Calculations on cubic Ti₃AuN (Pm-3m, cubic) with PBEsol yield a density ρ of 8.62 g/cm³ and a D(EF) of 1.16 per eV per atom.